Calculated properties

HSE06 hybrid DFT gives C on O's site next to La on Hf's site in HfO2 (space group Pca21) (charge 0, spin 1/2, on the O site with 4 Hf at a mean 2.18 Å, about C1 symmetry, nucleus: O with 1 C at 1.41 Å and 3 Hf at 2.27 to 2.32 Å, 1.41 Å from the atom with the most spin) (remark: the electron may be partly the host's own) an isotropic ¹⁷O hyperfine constant A_iso of -15.0 MHz, an anisotropic part b of the ¹⁷O hyperfine interaction (A∥ = a_iso + 2b) of -22.4 MHz, a ¹⁷O quadrupole coupling constant of -7.35 MHz, a η_EFG of 0.41, a N↑ − N↓ in the atom's Voronoi cell of 0.130 electrons and a s contribution to the site's PAW-sphere spin magnetisation of 0.002 electrons.
DD-PBE0 on HSE06 geometries predicts that the (Ge_Zr–V_O) defect complex in monoclinic ZrO₂ (charge +1, spin 1/2, on the O site with 3 Zr at a mean 2.09 Å, about C1 symmetry, nucleus: O with 1 Ge at 1.87 Å and 3 Zr at 2.19 to 2.34 Å, 1.87 Å from the atom with the most spin) (remark: this charge is never the stable one) has an isotropic ¹⁷O hyperfine constant A_iso of -12.0 MHz, an anisotropic part b of the ¹⁷O hyperfine interaction (A∥ = a_iso + 2b) of -4.27 MHz, a ¹⁷O quadrupole coupling constant of -4.05 MHz and a N↑ − N↓ in the atom's Voronoi cell of 0.024 electrons.